First-principles data

| Crystal | System | Method | Largest C-Mn-Cl angle [degrees] |
|---|---|---|---|
| gaseous MnCl(CO)4 | name: tetracarbonylchloromanganese | ωB97X-D3(BJ) | 135 |